- amorphous Ga-Zn oxide (Ga:Zn = 1:5), O atom (neighbours Zn at 1.92 Å (which has 4 O), Zn at 1.93 Å (3 O), Zn at 2.00 Å (4 O), Zn at 2.03 Å (3 O); 2.46 Å from the defect) at an O vacancy holding one H (charge +1; as H on metal; the missing O was bonded to 4 Zn; nearest metals Zn at 1.7 Å, Zn at 2.1 Å, Zn at 2.7 Å, Zn at 2.7 Å and Ga at 3.2 Å): LAK on r2SCAN geometries (remark: such values missed their lab check; a learned potential made the glass) electric quadrupole coupling constant C_Q of the O-17 nucleus -1.96 MHz, η$_{Q}$ 0.50
- gas-phase reaction GeH3I → GeH2I + H: PBE0-D3(BJ) interatomic distance from germanium to the hydrogen atom of the leaving ligand in the reactant 1.523 Å, sum of Wiberg-Mayer bond orders to the leaving ligand 0.95, compliance-based force constant of the bond that breaks 275 N/m, net charge on the dissociating ligand in the undissociated reactant from Bader analysis -0.32 e, ΔE$_{elec}$ for dissociation into unrelaxed fragments 344 kJ/mol
- the 180° domain wall on (11-20) in wurtzite AlP, the armchair inversion boundary, at +3% biaxial strain across the polar axis: DFT (r2SCAN) (remark: not checked against measurements) domain wall energy per unit area 188.5 mJ/m², domain-wall sideways-motion barrier per unit area (entire wall advancing one step) 219.3 mJ/m², polarization change across the domain wall 172.9 μC/cm2
- Pd5InP (P4/mmm), r2SCAN structure: LAK + Boltzmann transport with a constant relaxation time (remark: the same calculation in r2SCAN missed its lab check on Hall coefficients for a constant mean free path; a component's sign depends on the scattering that is assumed) normal Hall coefficient at 295 K (low field along a, negative for n-type conduction) 2.11 ×10⁻¹⁰ m³/C, weak-field ordinary Hall constant at 295 K for a c-axis field (positive if hole-like) 3.82 ×10⁻¹⁰ m³/C, low-field ordinary Hall constant at 295 K, averaged over field directions (positive if hole-like) 2.68 ×10⁻¹⁰ m³/C
- β-Ga2O3 (C2/m), Ni on Ga's site, on the Ga site with 6 O neighbours at a mean 2.00 Å, net spin 0 μB at charge +1 and 1 μB at charge 0: HISS + one-dimensional multiphonon theory with HSE06 coupling (remark: the host also self-traps holes; such values missed their lab check badly, and real capture can be far faster) direct multiphonon-emission cross section for valence-band hole capture at 300 K, q = 0 1.3e-15 cm²
- gaseous AsCl2(NHtBu)⁻, doublet, anion of: (tert-butylamino)dichloroarsine: ωB97X-D3(BJ) min. As-Cl distance (centre to ligand) 2.428 Å, max. central atom-ligand distance d(As-Cl) 2.590 Å, As–N separation 1.836 Å, Cl-As-Cl bond angle 178 degrees, smallest ∠(Cl–As–N) 85 degrees, max. bond angle Cl-As-N 94 degrees
- amorphous 4:2:3 indium-gallium-zinc oxide, Zn atom (bonded to 4 O; to 5 O without the defect; 2.67 Å from the defect) at interstitial H (charge +1; as a hydroxyl; nearest metals Zn at 2.3 Å, In at 2.4 Å, Ga at 2.5 Å, Zn at 2.7 Å and In at 3.0 Å): DFT (r2SCAN) (remark: not checked against measurements; a learned potential made the glass; includes a lasting rearrangement of the glass; without the cell's charged background, about 0.2 eV higher per unit of positive charge; with the core hole its sign may differ) initial-state zinc 1s core-electron binding energy minus its mean value in the film without defects 0.10 eV, change in the atom's initial-state Zn 1s binding energy on introducing the defect -0.18 eV
- TiN(111), with a full layer of O in the places of the next N, and H on one O in three, carrying the product of Mo(CO)6 → Mo(CO)5* + CO, reaction Mo(CO)5* + H2 → Mo(CO)4(H2)* + CO, slab cell with a surface area of 0.93 nm²: RPBE//r2SCAN+rVV10 (remark: not checked against measurements; the ligand could probably leave far faster unaided; the precursor's own reaction is doubtful; the saddle may be that of another motion) energy barrier with respect to the adsorbed state 1.12 eV, transition-state level, with the zero of energy at the separated reactants 1.17 eV
- slab model of the orthorhombic Pca21 ZrO$_{2}$ (101) surface (free-standing, 8 cation layers), ε$_{biaxial}$ = -3%, 1 OH⁻(ads) on P+ and 1 H⁺(ads) on P− per cell of area 35 Å², polar axis ∥ [001]: HSE06 on r2SCAN+rVV10 geometries (remark: this method missed its lab check; sensitive to the arrangement of H; the k-mesh can miss a band edge) ionization energy from the bulk VBM at the positive polar surface 7.02 eV, E$_{vac}$ − E$_{VBM}$(bulk) at the negative polar surface 7.04 eV
- Si3N4 on the polar faces of Al0.25Ga0.75N, N atom (bonded to 1 Si at 1.90 Å and 3 Ga at 1.97 to 2.12 Å; 5.1 Å from the defect's centre; 0.6 Å into the Al0.25Ga0.75N from the interface at the N face (000-1) of Al0.25Ga0.75N) at an N vacancy (charge +1; 1.4 Å into the amorphous Si3N4 from the interface at the N face (000-1) of Al0.25Ga0.75N) in a stack: r2SCAN ΔSCF on HSE06 geometries (remark: atoms' shifts narrowly missed their lab check; one small model of the interface; atoms move off their sites) N 1s BE shift vs. the same atom without the defect 1.69 eV
- sinoite (Si$_{2}$N$_{2}$O), oxygen–silicon divacancy (V$_{O}$–V$_{Si}$), q = 0, S = 1, approximate C1 symmetry: PBEsol on HSE06 geometries (remark: the ground state is unsure) net unpaired spin on all nitrogen atoms combined 1.88 electrons, net unpaired spin on all oxygen atoms combined 0.04 electrons, net unpaired spin on all silicon atoms combined 0.08 electrons
- bare Cu(111) vs. methylated a-SiO$_{2}$ as a SiOCH model (2.8 nm⁻² Si-CH$_{3}$, 1.4 nm⁻² OH), initial uptake of bis(ethylcyclopentadienyl)ruthenium after the inhibitor bis(dimethylamino)dimethylsilane (100 Pa; a full layer wherever it stays), gas-phase precursor at a pressure of 10 Pa: transition-state theory on optB88-vdW//r2SCAN+rVV10 (no better than guessing on published processes) (remark: r2SCAN+rVV10 missed its lab check on sticking probabilities; first steps on ideal surfaces, not a film's selectivity; one patch of a glass that a learned potential made; the limits are for a further step that takes 1 s or no time; the slab may have a lower form; this approach missed its lab check on selectivity; uptake on Cu(111) may be too high; uptake on SiOCH may be too high) log10 uptake-rate ratio, Cu(111) over SiOCH, at 150 °C (lower bound) 18.4, log10 uptake-rate ratio, Cu(111) over SiOCH, at 250 °C (lower bound) 14.0, log10 uptake-rate ratio, Cu(111) over SiOCH, at 350 °C (lower bound) 11.1, upper bound for the uptake rate on Cu(111) relative to that on SiOCH, as log10, at 150 °C 23.4, upper bound for the uptake rate on Cu(111) relative to that on SiOCH, as log10, at 250 °C 17.3, upper bound for the uptake rate on Cu(111) relative to that on SiOCH, as log10, at 350 °C 13.9